Computed values

Compound; Case; Theory; Remark; Shortest bond length W-W [Å]; Longest bond length W-W [Å]; Bond length W-Br (to the adsorbate) [Å]
W(110) (clean surface); "surface W atom (bonded to 10 W, and to Br of the adsorbate; level with the adsorbate-free surface's top heavy atom; one of 6 alike) beside intact adsorbed HfBr4, coverage 0.88 per nm²"; r2SCAN+rVV10; at best metastable, as a reacted form is lower; 2.71; 3.17; 2.86